C on Si's site near the interface of nitrided SiO2 on the polar faces of 4H-SiC, 5.8 Å into the 4H-SiC from interface 1, the Si face, (0001), of 4H-SiC against nitrided SiO2, at a site bonded to 4 C; HISS (remark: one site in one model; one charge is only metastable; the same calculation in HSE06 missed its lab check); thermodynamic charge-state transition energy (+2/+1) measured from the valence band top of 4H-SiC -0.35 eV; thermodynamic charge-state transition energy (0/-1) measured from the valence band top of 4H-SiC 3.78 eV; thermodynamic charge-state transition energy (0/-2) measured from the valence band top of 4H-SiC 3.80 eV; thermodynamic charge-state transition energy (-1/-2) measured from the valence band top of 4H-SiC 3.82 eV